r2SCAN run on zirconia (P42/nmc), tetragonal structure, in tension along [001], other stresses relaxed (remark: past the first instability in r2SCAN) finished: volume change (at 20% tensile strain) = 16.8 %, volume change (at 22.5% tensile strain) = 19.0 %
harmonic transition-state theory on optB88-vdW//rev-vdW-DF2 run on CH3N(CH)CH2(ads) → CH3N(C)CH2(ads) + H(ads) on the Ir(111) surface (remark: the same calculation in rev-vdW-DF2 missed its lab check on barriers) finished: log10 of the forward rate constant in s⁻¹ (200 °C) = 5.8, log10 of the forward rate constant in s⁻¹ (300 °C) = 7.2, log10 of the forward rate constant in s⁻¹ (400 °C) = 8.2, log10 of the backward rate constant in s⁻¹ (300 °C, per site at unit coverages) = 6.8
r²SCAN ΔSCF on r²SCAN+rVV10 geometries run on Mo(110), with half a layer of O in threefold hollows (2×1), surface O atom (bonded to 3 Mo, and to Ti of the adsorbate; 0.1 Å above the adsorbate-free surface's top heavy atom; one of 2 alike) beside the adsorbed product of the step Ti(NMe2)4 → Ti(NMe2)3* + NMe2*, coverage 0.89 per nm² (remark: its lab check passed, but had no case like this; the product may have lower forms) finished: core-level O 1s binding energy (from the Fermi level, calibrated to one measured line) = 530.68 eV
r²SCAN on r²SCAN+rVV10 geometries run on organosilicate glass (SiCOH) with 25% of its bridges as Si-CH2-Si (Si32C16O48H32 model), reaction Si-O + HBr → Si-Br + H-O of one molecule with one Si-O bond, one site picked for a low-lying TS, d(Si–O) = 1.63 Å, ∠Si–O–Si = 130°, attacked Si bound to 3 O + 1 C, leaving O to 2 Si (remark: barely checked against measurements; the glass is a bond-switching model; probably about 0.2 eV too low, to judge by coupled cluster on molecules; the attacked bond doesn't fully break) finished: transition-state energy (relative to the free gas and the empty glass) = 1.12 eV, activation barrier (from the molecule's lowest state beside the bond) = 1.09 eV
r²SCAN+rVV10 run on substrate-free film of 10 cation planes cut parallel to (110) from a halite-type MgO crystal (Fm-3m), (2×2) surface cell of 50 Å², 5 HF adsorbed per side (remark: not checked against measurements; some molecules are loosely bound and turn easily; sensitive to the arrangement of H) finished: magnitude of the difference between its faces' vacuum levels = 0.02 eV, change in ionisation energy from the bare film (from the bulk band edge, mean of both faces) = 2.08 eV
B3LYP-D4/C-PCM with no outer waters run on [Cu(C6H5O2)(OH)]− in water, linear, singlet, ligand bound by 1 phenolic O, protonated at phenolic O; ligand, in any protonation state: catecholate finished: highest harmonic wavenumber = 3797 cm-1
r²SCAN+rVV10 run on La-doped polar orthorhombic Hf0.5Zr0.5O2 (Pca2₁) with La on 12.5% of cation sites and charge-compensating vacancies on 3.12% of O sites, (001)-oriented film at +2% biaxial strain, single Hf14Zr14La4O62 special quasirandom structure (remark: the polar phase is strongly distorted) finished: mean Bader charge of La = 2.16 e, mean Bader charge of Hf = 2.73 e, mean Bader charge of Zr = 2.67 e, mean Bader charge of O = -1.36 e
r²SCAN-D4//ωB97X-D3(BJ) run on gas-phase ion-pair formation e⁻ + Ti(NH2)2(NMe2) → Ti(NH2)(NMe2)⁺ + NH2⁻ + e⁻ (remark: not checked against measurements) finished: thermochemical threshold energy at 0 K = 9.50 eV
rev-vdW-DF2 run on reaction Ru(tmm)(CO)* → Ru(tmm)* + CO* on Ru(10-15), tmm: trimethylenemethane (remark: this method puts whole depositions too far uphill) finished: reaction energy (each species adsorbed separately) = 0.01 eV
r²SCAN on HSE06 geometries run on silicon, interstitial O paired with a substitutional Al dopant, charge 0, spin 1/2, about Cs symmetry, nucleus: Si with 4 Si at 2.36 to 2.37 Å, 3.66 Å from the atom with the most spin, mean of 2 alike (remark: this charge is never the stable one; probably depends on the cell's size; sensitive to the k-mesh) finished: net spin on the atom (in its Voronoi cell) = 0.022 electrons
r²SCAN+rVV10 run on P6_3mc ZnO, film orientation (0001), +1% biaxial strain, lowest unconstrained path located for switching 48 formula units (remark: not checked against measurements) finished: switching barrier = 63.8 meV per formula unit
LAK on r²SCAN geometries run on a-InGaZnO4 at a low density of 5.53 g/cm³, O atom (bonded to 2 Ga and 1 Zn; 3.64 Å from the defect) at interstitial H (charge -1; as H on metal; nearest metals Zn at 1.6 Å, Zn at 1.7 Å, In at 2.3 Å, Ga at 3.3 Å and Zn at 3.5 Å) (remark: such values missed their lab check; a learned potential made the glass; usually not the lowest form at this charge) finished: quadrupole coupling C_Q of ¹⁷O = 5.19 MHz
r²SCAN+rVV10 run on adsorbate-free Si(001)-(2×1), reaction SiH3CH3(g) → SiH2CH3* + H* (dissociative adsorption; SiH2CH3 goes to the Sb atom and H to the Si atom) at the two atoms of one dimer (bare Si and bare Sb), 2.36 nm² supercell finished: Si-Sb distance at the transition state (a bond that the reaction forms) = 2.98 Å, H-Si distance at the transition state (a bond that the reaction forms) = 1.54 Å, Si-H distance at the transition state (a bond that the reaction breaks) = 1.97 Å, lower bound on the transition state's imaginary frequency = 216 cm-1
r2SCAN run on Al adatom on Al-terminated D023 Al3Zr(112), ideal bulk truncation, energetically most favorable termination (remark: not checked against measurements; may include the magnetism of the slab's underside) finished: Vineyard attempt frequency (across [-110]) = 61 THz, magnitude of the saddle's imaginary frequency (across [-110]) = 1.9 THz
r²SCAN+rVV10 run on Cl2-adsorbed α-cristobalite SiO2 (101) surface, 4.9 single silanol groups/nm², 0.61 intact molecules per nm² finished: shortest hydrogen bond (O-H···Cl, from the surface's H to the acceptor) = 2.37 Å, largest change in Cl-Cl bond length on adsorption = 0.029 Å
ωB97M-V//ωB97X-D3(BJ) run on dissociation of TaH2Cl3⁻ into TaHCl3⁻ and H in the gas phase (remark: not checked against measurements) finished: dissociation energy at 0 K = 2.70 eV
scalar-relativistic r²SCAN run on single gas-phase pair of neutral S and Ge atoms, projectile: Ge, target: S at rest, energy: lab frame, scattering: classical, potential: repulsive part, state: lowest found (remark: not checked against measurements) finished: nuclear stopping cross section (at 327 eV) = 465 eV Å², nuclear stopping cross section (at 980 eV) = 812 eV Å², nuclear stopping cross section (at 3265 eV) = 1390 eV Å², nuclear stopping cross section (at 9796 eV) = 1980 eV Å²
ωB97X-D3(BJ) run on gaseous AsClBr2, name: dibromochloroarsine finished: harmonic wavenumber (mode 1 of 6 in ascending order) = 104 cm-1, harmonic wavenumber (mode 2 of 6 in ascending order) = 130 cm-1, harmonic wavenumber (mode 3 of 6 in ascending order) = 161 cm-1, harmonic wavenumber (mode 4 of 6 in ascending order) = 312 cm-1, harmonic wavenumber (mode 5 of 6 in ascending order) = 315 cm-1, harmonic wavenumber (mode 6 of 6 in ascending order) = 422 cm-1
r²SCAN+rVV10//rev-vdW-DF2 run on cyclo[CH2CH2CH2CHCH] adsorbed on Sc/Si-terminated ScSi(010) (axes c < a < b) (remark: the same calculation in rev-vdW-DF2 missed its lab check on binding energies; the program warned about an electronic state) finished: harmonic free energy of adsorption at 10 Pa (200 °C) = 0.31 eV, harmonic free energy of adsorption at 10 Pa (300 °C) = 0.57 eV, harmonic free energy of adsorption at 10 Pa (400 °C) = 0.83 eV
r2SCAN run on Ga2O3 (amorphous), O atom (bonded to 3 Ga; 2.67 Å from the defect) at an O vacancy holding one H (charge -1; as H on metal; the missing O was bonded to 3 Ga; nearest metals Ga at 1.7 Å, Ga at 1.9 Å, Ga at 2.2 Å, Ga at 2.7 Å and Ga at 3.2 Å) (remark: such values missed their lab check; a learned potential made the glass; metals trap two of the electrons, and in HSE06 such forms are almost never as stable as charge +1) finished: quadrupole coupling C_Q of ¹⁷O = 3.97 MHz, field-gradient asymmetry η = 0.47
r2SCAN run on non-crystalline In–Ga–Zn oxide with [In]:[Ga]:[Zn] = 3:1:1, Zn atom (bonded to 4 O; 2.47 Å from the defect) at an O vacancy (charge 0; the missing O was bonded to 2 In, 1 Ga and 1 Zn; nearest metals In at 1.4 Å, Ga at 1.7 Å, Zn at 2.5 Å, In at 2.5 Å and In at 3.7 Å) (remark: not checked against measurements; a learned potential made the glass; with the core hole its sign may differ) finished: initial-state Zn 1s binding-energy shift (relative to its element's mean in the defect-free film) = 0.58 eV, initial-state Zn 1s binding-energy shift (relative to the same atom without the defect) = 0.53 eV
PBEsol run on LuRuGe (Pnma), at the r2SCAN equilibrium geometry, lattice constants ordered b < a < c finished: ballistic conductance per area (across the (001) plane) = 0.490 ×10¹⁵ S/m², ballistic conductance per area (across the (100) plane) = 0.346 ×10¹⁵ S/m², ballistic conductance per area (across the (010) plane) = 0.628 ×10¹⁵ S/m², ballistic conductance per area (across the (110) plane) = 0.568 ×10¹⁵ S/m², ballistic conductance per area (across the (101) plane) = 0.434 ×10¹⁵ S/m², ballistic conductance per area (across the (011) plane) = 0.605 ×10¹⁵ S/m²
r2SCAN run on wurtzite-structure AlN containing 8.33 at.% beryllium and 8.33 at.% zirconium relative to total cations, zero stress, one Al40Be4Zr4N48 special quasirandom structure (SQS) (remark: not checked against measurements) finished: lattice constant a = 3.139 Å, lattice constant c = 4.959 Å
r²SCAN on r²SCAN+rVV10 geometries run on gaseous acetic acid (AcOH), O atom (bonded to H and C), one molecule in free space finished: Bader charge of O (ground state) = -1.20 e, Bader charge of O (with the core hole, counting its charge) = -0.71 e
r²SCAN+rVV10 run on a free-standing (001) film of 6 cation layers cut from polar orthorhombic (Pca21) Hf0.5Zr0.5O2, polar axis c, Hf and Zr in alternate planes, at +3% biaxial strain, bare, faces named by its polarization as cut (remark: not checked against measurements) finished: energy of the equally strained crystal that it was cut from relative to the bulk monoclinic (P21/c) phase without strain = 120.3 meV per cation
rev-vdW-DF2 run on reaction step Ta(NH)I4(ad) → Ta(HI)NI3(ad) over ε-TaN(10-11) with nitrogen termination (remark: this method missed its lab check; probably too high; only an estimate, as no saddle converged; the top lies below the separated reactants or products) finished: activation barrier from the adsorbed reactant = 1.59 eV
BEEF-vdW on rescaled rev-vdW-DF2 geometries run on substitutional I on the Ti site 4.2 Å below the Si-terminated C49-TiSi2(021) surface, axes a < c < b (remark: the same calculation in rev-vdW-DF2 missed its lab check on pure metals; the real surface would probably be partly covered by its own adatoms; reference state: a host atom moved far off its site; reference state: metastable, as a structure with a displaced host atom lies over 1 eV lower) finished: segregation energy (from the like site 4.5 Å deep, negative if this site is favored) = 0.90 eV
r²SCAN on HSE06 geometries run on 4H-silicon carbide (P63mc), Mn atom occupying a Si lattice site, 4H polytype, charge 0, spin 3/2, on the hexagonal site of Si, about C3v symmetry, nucleus: Si with 4 C at 1.87 to 1.89 Å, 3.12 Å from the atom with the most spin, mean of 3 alike (remark: may be spin-contaminated; the isotropic part lacks core polarization) finished: isotropic ²⁹Si hyperfine coupling a = -15.5 MHz, axial ²⁹Si hyperfine coupling b (A∥ = a + 2b) = -1.07 MHz
r²SCAN with HSE06 band edges run on ceria (CeO2), interstitial Ru (remark: a lower state may be missing; less sure for a partly filled d or f shell; r2SCAN misplaces the host's 4f levels; an unsure finite-size correction; a charge may not be stable; the host's gap may be too narrow) finished: transition level above valence band (+4/+3) = 2.01 eV, transition level below conduction band (+4/+3) = 1.62 eV
r²SCAN+rVV10 run on (0001) surface of β-Si3N4 with 6.0 NH2 nm⁻² and 6.0 NH nm⁻², etch step (*N)2(*NH)SiF + HF(g) → (*N)(*NH)SiF2 + *NH (HF breaking the Si-N back bond (to *N), with a neighbouring group of the surface as the proton's relay), 1.50 nm² supercell finished: length of the new Si-F bond in the product = 1.60 Å, length of the new N-H bond in the product (shorter of two) = 1.01 Å, length of the new N-H bond in the product (longer of two) = 1.01 Å
r²SCAN ΔSCF on r²SCAN+rVV10 geometries run on bare W(110), N atom (in C6H18N3Ti; bonded to 2 C and Ti, and to W of the surface; one of 2 alike) of the adsorbed product of the step Ti(NMe2)4 → Ti(NMe2)3* + NMe2*, coverage 0.88 per nm² (remark: not checked against measurements; the product may have lower forms) finished: core-level N 1s binding-energy shift (relative to N bonded to 2 C and Ti in gaseous Ti(NMe2)4, after adding the adsorbate-free surface's work function) = 0.50 eV, initial-state part of the N 1s shift (relative to N bonded to 2 C and Ti in gaseous Ti(NMe2)4, after adding the adsorbate-free surface's work function) = 2.54 eV, final-state (screening) part of the N 1s shift (relative to N bonded to 2 C and Ti in gaseous Ti(NMe2)4, after adding the adsorbate-free surface's work function) = -2.04 eV
ωB97M-V//ωB97X-D3(BJ) run on appearance of Cl⁺ from gaseous HfF2Cl under electron impact (co-products: HfF2 + 2 e⁻) (remark: not checked against measurements; the spin-orbit correction may lower a closed shell slightly too much) finished: thermochemical threshold energy at 0 K = 17.98 eV